Relaxed structures from a DFT study of Cu on Sn's site in Zn2SnO4 (P4122)

They can include metastable forms and reference structures, such as a clean host or a free molecule. Learned potentials proposed many of the starting structures, and made any amorphous part.

A periodic cell (CuO64Sn15Zn32, charge -3, atomic moments summing to 1.7 μB), relaxed in r2SCAN with forces of up to 0.16 eV/Å left:
112
Lattice="6.133 6.133 -8.6148 6.133 -6.133 -8.6148 -6.133 6.133 -8.6148" pbc="T T T"
Zn 4.762 6.146 -23.696
O 6.088 4.579 -23.646
O 4.562 3.218 -21.626
O 4.564 6.074 -21.593
O 7.705 3.203 -21.453
Zn 6.134 4.763 -21.537
Zn 4.571 7.69 -20.461
O 2.928 4.587 -19.464
O 6.201 1.551 -19.367
Sn 7.558 3.06 -19.382
O 6.183 4.563 -19.432
O 2.905 1.585 -19.331
O 9.066 1.577 -19.306
O 2.923 7.709 -19.304
Zn 4.552 4.511 -18.28
O 1.634 0.1 -17.283
O 7.72 0.062 -17.301
Zn 6.031 1.337 -17.275
O 7.703 2.924 -17.323
O 1.418 3.019 -17.309
O 1.55 6.215 -17.283
O 1.584 9.073 -17.314
O 4.645 -0.04 -17.152
O 10.734 0.093 -17.168
Zn 0.126 1.407 -17.182
Cu 3.089 1.42 -17.241
Sn 9.208 1.443 -17.232
O 4.53 2.878 -17.18
O 4.562 6.176 -17.184
Sn 3.068 7.564 -17.233
Zn 1.536 4.564 -16.172
Zn 7.663 4.554 -16.154
Zn 4.669 0.007 -15.163
O 9.335 1.582 -15.157
O 3.209 7.693 -15.16
O 3.214 1.543 -15.13
O -0.07 1.575 -15.092
O 6.073 1.559 -15.139
Sn 4.639 3.014 -15.138
Sn -1.435 3.078 -15.081
Zn 4.749 6.102 -15.084
Zn -1.392 6.153 -15.071
O -0.059 7.708 -15.132
Sn -1.426 9.216 -15.079
O 6.082 -1.581 -14.997
O 9.335 -1.566 -14.997
O 6.041 4.532 -15.037
O -0.077 4.595 -14.999
O 3.186 4.564 -15.004
Zn 1.607 1.556 -14.044
Zn 7.664 1.565 -14.021
Zn 1.564 7.692 -14.002
O 4.546 -2.942 -13.008
O 4.566 -0.071 -12.985
O -1.586 3.205 -13.008
O 4.562 3.208 -13.026
O -1.574 6.086 -12.977
O 4.566 6.074 -12.979
Sn 3.068 -1.438 -12.925
Zn 6.138 -1.374 -12.927
Sn 9.191 -1.435 -12.915
O 1.566 -0.061 -12.866
O 7.707 -0.042 -12.872
Sn 3.075 4.689 -12.938
Zn 6.129 4.745 -12.929
Zn -0.003 4.768 -12.922
O 1.577 6.073 -12.87
O 7.71 -2.915 -12.824
O 1.584 3.202 -12.84
O 7.707 3.205 -12.841
Zn 4.581 1.558 -11.887
Zn -1.612 7.7 -11.801
O 2.929 -1.58 -10.851
O 6.191 -1.562 -10.857
O -3.187 4.535 -10.863
O 2.946 4.549 -10.857
Zn 1.378 -0.014 -10.771
Zn 7.499 -0.006 -10.771
Sn 1.441 3.056 -10.776
Sn 7.567 3.08 -10.767
O 0.069 4.552 -10.849
O 6.212 4.593 -10.819
Zn 1.383 6.124 -10.765
O 6.19 -4.57 -10.718
Sn 7.596 -3.083 -10.709
O 0.063 1.554 -10.718
O 2.937 1.567 -10.692
O 6.186 1.577 -10.722
Zn 4.601 -1.566 -9.701
Zn -1.552 4.59 -9.679
Zn 4.599 4.615 -9.686
O 1.568 0.055 -8.668
O 1.577 2.928 -8.704
O 4.57 0.067 -8.565
Zn -0.004 1.363 -8.616
Sn 3.065 1.439 -8.616
Zn 6.132 1.401 -8.619
O 4.521 -3.178 -8.521
O -1.561 2.894 -8.534
O 4.556 2.941 -8.536
Zn -4.541 4.65 -7.577
Zn 1.533 4.594 -7.545
O -0.057 1.545 -6.51
O 3.2 1.59 -6.543
Sn -1.426 3.059 -6.462
O 3.188 -1.568 -6.381
O -2.94 4.515 -6.369
Zn 1.551 1.574 -5.349
Sn 3.062 -1.426 -4.308
O 1.555 -0.067 -4.262
Zn -1.531 1.556 -3.22
Zn 1.469 0.044 -2.086

A periodic cell (CuO64Sn15Zn32, charge -1, atomic moments summing to 1.9 μB), relaxed in r2SCAN with forces of up to 0.13 eV/Å left:
112
Lattice="6.133 6.133 -8.6148 6.133 -6.133 -8.6148 -6.133 6.133 -8.6148" pbc="T T T"
Zn 4.753 6.136 -23.694
O 6.083 4.571 -23.647
O 4.559 3.207 -21.624
O 4.562 6.072 -21.592
O 7.714 3.209 -21.455
Zn 6.137 4.766 -21.54
Zn 4.57 7.691 -20.461
O 2.935 4.565 -19.47
O 6.206 1.566 -19.357
Sn 7.573 3.068 -19.385
O 6.198 4.571 -19.439
O 2.938 1.555 -19.257
O 9.07 1.58 -19.303
O 2.923 7.705 -19.302
Zn 4.57 4.535 -18.294
O 1.624 0.091 -17.276
O 7.688 0.076 -17.291
Zn 6.046 1.377 -17.268
O 1.59 2.907 -17.293
O 7.711 2.935 -17.324
O 1.566 6.19 -17.278
O 1.577 9.062 -17.317
O 4.507 0.091 -17.19
O 10.71 0.074 -17.175
Zn 0.084 1.376 -17.197
Sn 9.2 1.445 -17.232
Cu 3.066 1.459 -17.233
O 4.541 2.908 -17.174
O 4.565 6.19 -17.186
Zn 0.003 7.505 -17.23
Sn 3.065 7.569 -17.233
Zn 1.559 4.533 -16.173
Zn 7.671 4.566 -16.152
O 3.193 1.556 -15.21
O 9.329 1.58 -15.161
O 3.21 7.706 -15.163
Zn 4.676 0.017 -15.145
O -0.073 1.567 -15.107
O 6.061 1.561 -15.144
Sn 4.653 3.036 -15.128
Sn -1.44 3.068 -15.08
Zn -1.381 6.137 -15.074
Zn 4.752 6.119 -15.081
O -0.06 7.7 -15.131
Sn -1.429 9.205 -15.075
O 6.061 -1.553 -15.033
O 9.335 -1.577 -14.997
O 6.05 4.547 -15.03
O -0.066 4.572 -15.024
O 3.195 4.565 -14.999
Zn 1.593 1.559 -14.048
Zn 7.66 1.561 -14.016
Zn 1.563 7.692 -14.002
O 4.561 -2.928 -13.009
O 4.567 -0.063 -12.984
O -1.582 3.207 -13.01
O 4.546 3.199 -13.03
O -1.575 6.08 -12.972
O 4.563 6.073 -12.975
Sn 3.072 -1.434 -12.925
Zn 6.136 -1.378 -12.925
Sn 9.198 -1.441 -12.922
O 1.575 -0.054 -12.876
O 7.703 -0.059 -12.876
Sn 3.07 4.691 -12.934
Zn -0.005 4.766 -12.922
Zn 6.129 4.752 -12.924
O 1.571 6.072 -12.873
O 7.719 -2.933 -12.82
O 1.574 3.207 -12.839
O 7.704 3.205 -12.84
Zn 4.575 1.558 -11.866
Zn -1.594 7.693 -11.801
O 2.935 -1.573 -10.855
O -3.203 4.533 -10.865
O 2.929 4.555 -10.858
O 6.215 -1.585 -10.82
Zn 1.38 0.003 -10.775
Zn 7.512 -0.014 -10.768
Sn 1.427 3.069 -10.771
Sn 7.562 3.064 -10.771
O 0.051 4.57 -10.817
O 6.203 4.578 -10.816
Zn 1.38 6.136 -10.771
O 6.201 -4.573 -10.708
Sn 7.609 -3.099 -10.722
O 0.058 1.565 -10.717
O 2.928 1.581 -10.688
O 6.189 1.561 -10.719
Zn 4.593 -1.566 -9.698
Zn -1.59 4.626 -9.672
Zn 4.582 4.589 -9.69
O 1.568 0.061 -8.667
O 1.575 2.931 -8.703
O 4.563 0.061 -8.567
Zn -0.004 1.372 -8.617
Sn 3.065 1.441 -8.618
O 4.555 -3.198 -8.526
O -1.578 2.929 -8.533
O 4.557 2.93 -8.53
Zn -4.544 4.626 -7.564
Zn 1.548 4.592 -7.546
O -0.058 1.562 -6.514
O 3.205 1.582 -6.549
Sn -1.429 3.066 -6.463
O 3.197 -1.573 -6.381
O -2.931 4.534 -6.371
Zn 1.558 1.559 -5.371
Sn 3.061 -1.434 -4.312
O 1.565 -0.063 -4.252
Zn -1.529 1.561 -3.221
Zn 1.452 0.016 -2.092

A periodic cell (CuO64Sn15Zn32, charge +1), relaxed in r2SCAN with forces of up to 0.28 eV/Å left:
112
Lattice="6.133 6.133 -8.6148 6.133 -6.133 -8.6148 -6.133 6.133 -8.6148" pbc="T T T"
Zn 4.739 6.125 -23.678
O 6.087 4.574 -23.647
O 4.561 3.196 -21.613
O 4.562 6.062 -21.582
O 7.715 3.205 -21.452
Sn 3.065 4.684 -21.526
Zn 6.138 4.758 -21.537
Zn 4.57 7.684 -20.454
O 2.934 4.541 -19.455
Sn 7.58 3.058 -19.384
O 6.199 4.558 -19.432
O 6.207 1.556 -19.331
O 9.078 1.572 -19.293
O 2.918 7.699 -19.295
O 2.963 1.535 -19.175
Zn 4.575 4.566 -18.311
O 1.67 0.141 -17.262
O 7.679 0.062 -17.274
Zn 6.099 1.378 -17.253
O 1.648 2.873 -17.267
O 7.695 2.917 -17.31
O 1.569 6.184 -17.277
O 1.582 9.07 -17.311
O 4.461 0.145 -17.191
O 10.719 0.063 -17.177
Zn 0.034 1.377 -17.197
Sn 9.199 1.432 -17.225
Cu 3.065 1.491 -17.228
O 4.486 2.873 -17.183
O 4.565 6.182 -17.173
Zn -0.001 7.499 -17.226
Sn 3.068 7.566 -17.224
Zn 1.56 4.567 -16.141
O 3.168 1.536 -15.28
O 6.043 1.556 -15.154
O 9.319 1.57 -15.157
O 3.215 7.698 -15.153
Zn 4.704 -0.004 -15.115
O -0.075 1.556 -15.12
Sn 4.667 3.048 -15.103
Sn -1.449 3.057 -15.069
Zn -1.385 6.132 -15.07
Zn 4.753 6.123 -15.072
O -0.055 7.689 -15.129
Sn -1.421 9.192 -15.074
O 3.21 -1.59 -14.99
O 9.341 -1.587 -14.984
O 6.053 -1.547 -15.041
O 3.2 4.542 -14.994
O 6.055 4.542 -15.038
O -0.066 4.556 -15.021
Zn 7.653 1.547 -14
Zn 1.556 1.552 -14.029
Zn 1.561 7.684 -13.999
O 4.574 -2.926 -13.002
O 4.566 -0.059 -13.004
O -1.583 3.204 -13.001
O 4.539 3.175 -13.03
O -1.579 6.073 -12.957
O 4.578 6.055 -12.965
Sn 3.072 -1.442 -12.924
Zn 6.133 -1.402 -12.912
O 1.578 -0.057 -12.881
O 7.69 -0.081 -12.87
Sn 3.069 4.688 -12.923
Zn 6.132 4.729 -12.924
Zn -0.005 4.757 -12.917
O 1.57 6.062 -12.869
O 7.727 -2.963 -12.807
O 1.573 3.199 -12.839
O 7.691 3.206 -12.835
Zn 4.569 1.544 -11.841
Zn -1.557 7.683 -11.808
O 2.933 -1.578 -10.855
O 2.925 4.547 -10.851
O 6.212 -1.591 -10.797
Zn 1.384 0 -10.767
Zn 7.513 -0.011 -10.764
Sn 1.421 3.061 -10.762
Sn 7.562 3.056 -10.764
O -3.211 4.543 -10.847
O 0.043 4.574 -10.805
O 6.213 4.589 -10.796
Zn 1.392 6.125 -10.773
O 6.223 -4.576 -10.679
Sn 7.6 -3.084 -10.733
O 0.055 1.557 -10.711
O 2.923 1.574 -10.683
O 6.188 1.558 -10.713
Zn 4.577 -1.559 -9.688
Zn -1.592 4.611 -9.677
Zn 4.573 4.565 -9.691
O 1.569 0.054 -8.665
O 1.575 2.924 -8.695
O 4.563 0.054 -8.557
Zn 0 1.366 -8.615
Sn 3.066 1.433 -8.612
O 4.569 -3.215 -8.527
O -1.58 2.938 -8.527
O 4.557 2.924 -8.527
Zn 1.558 -1.559 -7.535
Zn -4.542 4.609 -7.544
Zn 1.56 4.565 -7.531
O -0.055 1.558 -6.511
O 3.21 1.573 -6.541
Sn -1.43 3.055 -6.459
O 3.2 -1.579 -6.367
Zn 1.564 1.541 -5.384
Sn 3.06 -1.444 -4.299
O 1.565 -0.059 -4.215
Zn -1.521 1.55 -3.217
Zn 1.43 -0.003 -2.106

A periodic cell (CuO64Sn15Zn32, charge -2, atomic moments summing to 1 μB), relaxed in r2SCAN with forces of up to 0.17 eV/Å left:
112
Lattice="6.133 6.133 -8.6148 6.133 -6.133 -8.6148 -6.133 6.133 -8.6148" pbc="T T T"
Zn 4.76 6.146 -23.696
O 6.083 4.575 -23.648
O 4.56 3.218 -21.631
O 4.562 6.071 -21.592
O 7.706 3.202 -21.451
Zn 6.134 4.762 -21.538
Zn 4.573 7.688 -20.462
O 2.929 4.589 -19.468
O 6.206 1.553 -19.372
Sn 7.561 3.06 -19.383
O 6.187 4.563 -19.431
O 2.905 1.586 -19.335
O 9.066 1.579 -19.305
O 2.925 7.71 -19.303
Zn 4.552 4.513 -18.28
O 1.634 0.1 -17.281
O 7.724 0.064 -17.301
Zn 6.032 1.337 -17.275
O 7.707 2.926 -17.326
O 1.413 3.024 -17.311
O 1.551 6.22 -17.281
O 1.586 9.07 -17.316
O 4.651 -0.043 -17.153
O 10.729 0.095 -17.169
Zn 0.128 1.407 -17.181
Cu 3.093 1.418 -17.241
Sn 9.208 1.447 -17.233
O 4.536 2.882 -17.178
O 4.56 6.181 -17.186
Sn 3.067 7.566 -17.233
Zn 1.534 4.565 -16.172
Zn 7.662 4.554 -16.154
Zn 4.669 0.007 -15.164
O 9.334 1.584 -15.159
O 3.207 7.695 -15.162
O 3.216 1.544 -15.124
O -0.075 1.577 -15.087
O 6.075 1.561 -15.136
Sn 4.638 3.014 -15.138
Sn -1.438 3.078 -15.08
Zn 4.747 6.102 -15.083
Zn -1.394 6.152 -15.071
O -0.064 7.71 -15.13
Sn -1.432 9.217 -15.079
O 6.079 -1.586 -14.998
O 9.332 -1.569 -14.997
O 6.041 4.533 -15.037
O -0.083 4.595 -15
O 3.184 4.566 -15.001
Zn 1.606 1.556 -14.044
Zn 7.664 1.565 -14.019
Zn 1.562 7.691 -14.002
O 4.543 -2.943 -13.011
O 4.564 -0.075 -12.98
O -1.588 3.203 -13.009
O 4.562 3.21 -13.024
O -1.576 6.082 -12.977
O 4.563 6.072 -12.977
Sn 3.068 -1.441 -12.925
Zn 6.138 -1.374 -12.927
Sn 9.19 -1.438 -12.915
O 1.568 -0.064 -12.866
O 7.709 -0.044 -12.874
Sn 3.075 4.688 -12.939
Zn 6.129 4.745 -12.928
Zn -0.003 4.767 -12.922
O 1.579 6.071 -12.872
O 7.71 -2.913 -12.826
O 1.586 3.203 -12.835
O 7.71 3.204 -12.838
Zn 4.585 1.558 -11.889
Zn -1.611 7.699 -11.802
O 2.93 -1.581 -10.853
O 6.192 -1.561 -10.857
O -3.184 4.53 -10.866
O 2.948 4.547 -10.858
Zn 1.381 -0.014 -10.771
Zn 7.501 -0.007 -10.771
Sn 1.445 3.056 -10.776
Sn 7.571 3.079 -10.767
O 0.075 4.549 -10.848
O 6.214 4.587 -10.818
Zn 1.385 6.125 -10.765
O 6.189 -4.569 -10.721
Sn 7.598 -3.083 -10.71
O 0.067 1.556 -10.72
O 2.94 1.57 -10.689
O 6.19 1.579 -10.724
Zn 4.603 -1.566 -9.7
Zn -1.55 4.589 -9.678
Zn 4.601 4.617 -9.686
O 1.571 0.06 -8.665
O 1.579 2.929 -8.706
O 4.566 0.072 -8.567
Zn -0.004 1.364 -8.615
Sn 3.065 1.444 -8.616
Zn 6.132 1.402 -8.619
O 4.518 -3.175 -8.518
O -1.563 2.891 -8.53
O 4.553 2.942 -8.533
Zn -4.542 4.652 -7.578
Zn 1.529 4.597 -7.547
O -0.061 1.547 -6.508
O 3.198 1.593 -6.546
Sn -1.431 3.058 -6.462
O 3.187 -1.57 -6.379
O -2.942 4.511 -6.367
Zn 1.547 1.573 -5.346
Sn 3.062 -1.43 -4.308
O 1.558 -0.072 -4.266
Zn -1.531 1.557 -3.221
Zn 1.47 0.044 -2.084

A periodic cell (CuO64Sn15Zn32, atomic moments summing to 0.9 μB), relaxed in r2SCAN with forces of up to 0.19 eV/Å left:
112
Lattice="6.133 6.133 -8.6148 6.133 -6.133 -8.6148 -6.133 6.133 -8.6148" pbc="T T T"
Zn 4.756 6.136 -23.691
O 4.571 3.214 -21.634
O 4.566 6.071 -21.595
O 7.713 3.207 -21.454
Zn 6.136 4.758 -21.541
Zn 4.573 7.688 -20.46
O 2.938 4.557 -19.475
Sn 7.57 3.06 -19.388
O 6.19 4.556 -19.426
O 2.943 1.553 -19.295
O 6.203 1.559 -19.339
O 9.073 1.574 -19.302
O 2.922 7.707 -19.303
Zn 4.561 4.541 -18.301
O 7.681 0.067 -17.282
O 1.69 0.151 -17.275
Zn 6.083 1.371 -17.254
O 1.642 2.87 -17.295
O 7.698 2.914 -17.318
O 1.572 6.184 -17.282
O 1.588 9.076 -17.32
O 4.456 0.14 -17.199
O 10.727 0.07 -17.188
Zn 0.053 1.385 -17.219
Sn 9.202 1.431 -17.235
Cu 3.066 1.484 -17.237
O 4.467 2.858 -17.178
O 4.56 6.182 -17.184
Zn 0.004 7.5 -17.232
Sn 3.068 7.57 -17.233
Zn 1.569 4.54 -16.167
Zn 7.676 4.565 -16.157
O 3.186 1.548 -15.179
O 6.053 1.556 -15.157
O 9.331 1.576 -15.169
O 3.212 7.703 -15.164
Zn 4.673 0.014 -15.119
O -0.066 1.563 -15.132
Sn 4.646 3.03 -15.1
Sn -1.436 3.064 -15.078
O 6.04 4.531 -15.055
Zn -1.372 6.137 -15.081
Zn 4.748 6.115 -15.082
O -0.051 7.7 -15.138
Sn -1.42 9.206 -15.087
O -0.04 10.713 -15.051
O 3.204 -1.589 -14.99
O 9.344 -1.572 -15.005
O 6.047 -1.541 -15.047
O -0.058 4.563 -15.036
O 3.195 4.551 -14.996
Zn 1.569 1.558 -14.026
Zn 7.661 1.559 -14.019
Zn 1.565 7.69 -14.004
O 4.565 -2.926 -13.01
O 4.568 -0.066 -12.975
O -1.58 3.206 -13.012
O 4.553 3.193 -13.015
O -1.569 6.075 -12.982
O 4.571 6.064 -12.974
Sn 3.071 -1.437 -12.921
Zn 6.136 -1.38 -12.925
Sn 9.201 -1.441 -12.932
O 1.569 -0.061 -12.871
O 7.701 -0.062 -12.88
Sn 3.071 4.688 -12.926
Zn 6.131 4.739 -12.934
Zn -0.003 4.762 -12.923
O 1.572 6.069 -12.873
O 7.718 -2.932 -12.84
O 1.567 3.211 -12.834
O 7.699 3.207 -12.846
Zn 4.57 1.55 -11.844
Zn -1.568 7.694 -11.824
O 2.93 -1.583 -10.851
O -3.203 4.546 -10.869
O 2.926 4.556 -10.852
Sn 7.617 -3.097 -10.755
O 6.223 -1.594 -10.807
Zn 1.374 -0.003 -10.77
Zn 7.517 -0.012 -10.772
Sn 1.421 3.068 -10.766
Sn 7.565 3.067 -10.775
O 0.045 4.577 -10.805
O 6.222 4.6 -10.802
Zn 1.386 6.132 -10.778
O 6.212 -4.573 -10.704
O 0.055 1.562 -10.712
O 2.92 1.578 -10.685
O 6.195 1.563 -10.715
Zn 4.589 -1.565 -9.7
Zn -1.596 4.626 -9.679
Zn 4.583 4.573 -9.7
O 1.569 0.055 -8.668
O 1.575 2.927 -8.699
O 4.566 0.055 -8.57
Zn -0.003 1.365 -8.616
Sn 3.068 1.435 -8.618
O 4.568 -3.213 -8.535
O -1.582 2.94 -8.534
O 4.56 2.926 -8.538
Zn -4.535 4.63 -7.564
Zn 1.55 4.574 -7.536
O 3.215 1.581 -6.552
O -0.061 1.557 -6.52
Sn -1.43 3.062 -6.463
O 3.201 -1.582 -6.39
Zn 1.564 1.557 -5.392
Sn 3.064 -1.436 -4.32
O 1.562 -0.067 -4.269
Zn -1.526 1.557 -3.229
Zn 1.457 0.024 -2.136

A periodic cell (CuO64Sn15Zn32, charge +1), relaxed in HSE06:
112
Lattice="6.133 6.133 -8.6148 6.133 -6.133 -8.6148 -6.133 6.133 -8.6148" pbc="T T T"
Zn 4.73 6.124 -23.68
O 4.554 3.189 -21.618
O 4.559 6.045 -21.579
Sn 3.067 4.68 -21.532
Zn 6.139 4.744 -21.534
O 7.727 3.199 -21.44
Zn 4.573 7.678 -20.457
O 2.936 4.531 -19.469
Sn 7.59 3.062 -19.381
O 6.211 4.547 -19.423
O 6.225 1.565 -19.324
O 9.08 1.581 -19.284
O 2.92 7.714 -19.287
O 2.973 1.551 -19.129
Zn 4.571 4.585 -18.32
O 7.685 0.073 -17.274
O 1.712 0.18 -17.25
O 1.683 2.855 -17.277
O 7.709 2.919 -17.32
O 1.577 6.201 -17.272
O 1.594 9.083 -17.318
O 10.713 0.073 -17.177
O 4.42 0.181 -17.202
Zn 0.024 1.389 -17.202
Zn 6.108 1.39 -17.249
Sn 9.199 1.43 -17.226
Cu 3.067 1.502 -17.225
O 4.451 2.857 -17.175
O 4.556 6.201 -17.18
Zn -0.001 7.511 -17.222
Sn 3.066 7.577 -17.225
Zn 7.685 4.578 -16.161
Zn 1.562 4.585 -16.132
O 3.159 1.552 -15.321
O 6.02 1.558 -15.155
O 9.318 1.581 -15.168
O 3.212 7.714 -15.165
Zn 4.701 -0.008 -15.097
O -0.093 1.565 -15.127
Sn -1.457 3.062 -15.07
Sn 4.661 3.052 -15.108
O 6.035 4.532 -15.059
Zn -1.388 6.132 -15.07
Zn 4.749 6.128 -15.074
O -0.069 7.699 -15.12
Sn -1.43 9.194 -15.073
O 3.215 -1.593 -14.975
O 9.339 -1.599 -14.975
O -0.078 4.547 -15.029
O 3.196 4.532 -14.983
O -0.06 10.699 -15.039
Zn 1.524 1.543 -14.02
Zn 7.654 1.537 -14.006
Zn 1.559 7.678 -13.995
O 4.57 -2.933 -13.005
O 4.557 -0.071 -12.989
O -1.595 3.199 -13.012
O 4.519 3.163 -13.048
O 4.572 6.036 -12.965
O -1.583 6.057 -12.951
Sn 3.074 -1.449 -12.914
Zn 6.129 -1.401 -12.91
O 1.583 -0.076 -12.886
O 7.694 -0.097 -12.871
Zn -0.006 4.744 -12.918
Sn 3.066 4.68 -12.92
Zn 6.136 4.732 -12.927
O 1.573 6.045 -12.873
O 7.748 -2.97 -12.788
O 1.579 3.19 -12.833
O 7.695 3.2 -12.832
Zn 4.568 1.541 -11.835
Zn -1.525 7.675 -11.817
O 2.938 -1.587 -10.858
O -3.215 4.54 -10.862
O 2.927 4.535 -10.862
O 6.231 -1.6 -10.777
Zn 1.388 -0.001 -10.767
Zn 7.517 -0.005 -10.763
Sn 1.429 3.06 -10.764
Sn 7.564 3.057 -10.766
O 0.06 4.566 -10.798
O 6.222 4.576 -10.79
Zn 1.402 6.125 -10.771
O 6.245 -4.576 -10.681
Sn 7.604 -3.082 -10.73
O 0.068 1.566 -10.717
O 2.923 1.582 -10.672
O 6.2 1.566 -10.713
Zn 4.581 -1.555 -9.676
Zn -1.594 4.596 -9.702
Zn 4.576 4.568 -9.684
O 1.573 0.071 -8.663
O 1.584 2.926 -8.706
O 4.559 0.071 -8.559
Zn 0 1.379 -8.615
Sn 3.067 1.438 -8.611
O 4.557 -3.214 -8.516
O -1.594 2.95 -8.518
O 4.549 2.926 -8.516
Zn -4.539 4.596 -7.521
Zn 1.557 4.569 -7.538
O 3.21 1.581 -6.55
O -0.067 1.566 -6.509
Sn -1.431 3.056 -6.456
O 3.194 -1.587 -6.363
O -0.09 4.575 -6.432
Zn 1.564 1.541 -5.386
Sn 3.059 -1.45 -4.307
O 1.576 -0.072 -4.233
Zn -1.521 1.538 -3.216
Zn 1.432 -0.008 -2.125

A periodic cell (CuO64Sn15Zn32, net moment 1 μB), relaxed in HSE06 with forces of up to 0.17 eV/Å left:
112
Lattice="6.133 6.133 -8.6148 6.133 -6.133 -8.6148 -6.133 6.133 -8.6148" pbc="T T T"
Zn 4.75 6.134 -23.692
O 4.561 3.203 -21.64
O 4.561 6.056 -21.594
Zn 6.135 4.745 -21.541
O 7.721 3.198 -21.444
Zn 4.575 7.683 -20.464
O 2.939 4.551 -19.487
Sn 7.576 3.06 -19.384
O 6.205 4.551 -19.423
O 2.942 1.566 -19.271
O 6.21 1.566 -19.338
O 9.071 1.58 -19.291
O 2.925 7.716 -19.295
Zn 4.563 4.555 -18.308
O 7.682 0.081 -17.28
O 1.719 0.152 -17.262
Zn 6.081 1.39 -17.254
O 1.662 2.866 -17.301
O 7.707 2.922 -17.325
O 1.578 6.203 -17.281
O 1.595 9.081 -17.328
O 4.418 0.149 -17.206
O 10.723 0.086 -17.189
Zn 0.053 1.403 -17.215
Sn 9.2 1.436 -17.235
Cu 3.068 1.506 -17.235
O 4.463 2.862 -17.169
O 4.556 6.199 -17.189
Sn 3.069 7.578 -17.233
Zn 1.568 4.555 -16.164
Zn 7.674 4.574 -16.16
O 3.19 1.566 -15.199
O 6.034 1.56 -15.156
O 9.33 1.581 -15.178
O 3.209 7.715 -15.173
O 6.031 -1.547 -15.053
Zn 4.661 0.017 -15.104
O -0.076 1.569 -15.13
Sn 4.641 3.039 -15.101
Sn -1.443 3.063 -15.082
O 6.029 4.53 -15.062
Zn -1.378 6.134 -15.082
Zn 4.746 6.123 -15.084
O -0.066 7.707 -15.135
Sn -1.431 9.204 -15.088
O -0.058 10.702 -15.054
O 3.206 -1.593 -14.971
O 9.339 -1.582 -14.994
O -0.072 4.553 -15.044
O 3.194 4.55 -14.986
Zn 1.569 1.548 -14.028
Zn 7.657 1.545 -14.023
Zn 1.559 7.682 -14.004
O 4.56 -2.938 -13.011
O 4.56 -0.079 -12.963
O -1.588 3.198 -13.023
O 4.545 3.192 -13.025
O -1.574 6.056 -12.979
O 4.565 6.052 -12.973
Sn 3.072 -1.448 -12.913
Zn 6.133 -1.39 -12.924
Sn 9.2 -1.449 -12.932
O 1.575 -0.078 -12.875
O 7.704 -0.079 -12.883
Zn -0.002 4.746 -12.927
Sn 3.07 4.683 -12.927
Zn 6.134 4.739 -12.934
O 1.575 6.054 -12.875
O 7.725 -2.939 -12.829
O 1.577 3.202 -12.828
O 7.704 3.198 -12.843
Zn 4.573 1.551 -11.847
Zn -1.568 7.681 -11.824
O 2.933 -1.591 -10.856
O -3.202 4.541 -10.883
O 2.929 4.55 -10.863
Sn 7.623 -3.093 -10.753
O 6.237 -1.601 -10.798
Zn 1.38 0 -10.771
Zn 7.52 -0.008 -10.773
Sn 1.432 3.069 -10.766
Sn 7.571 3.068 -10.777
O 0.061 4.567 -10.803
O 6.237 4.589 -10.799
Zn 1.388 6.132 -10.776
O 6.233 -4.573 -10.699
O 0.068 1.573 -10.72
O 2.924 1.587 -10.676
O 6.207 1.573 -10.722
Zn 4.594 -1.558 -9.696
Zn -1.592 4.611 -9.699
Zn 4.591 4.584 -9.702
O 1.574 0.074 -8.667
O 1.583 2.933 -8.707
O 4.561 0.073 -8.572
Zn -0.003 1.379 -8.62
Sn 3.068 1.444 -8.619
Zn 6.136 1.38 -8.62
O 4.559 -3.209 -8.528
O -1.591 2.947 -8.526
O 4.552 2.935 -8.533
Zn -4.537 4.606 -7.538
Zn 1.544 4.581 -7.538
O 3.212 1.588 -6.562
O -0.071 1.571 -6.518
Sn -1.437 3.064 -6.462
O 3.199 -1.592 -6.383
Zn 1.562 1.552 -5.393
Sn 3.063 -1.448 -4.327
O 1.574 -0.079 -4.276
Zn -1.523 1.542 -3.218
Zn 1.469 0.02 -2.145
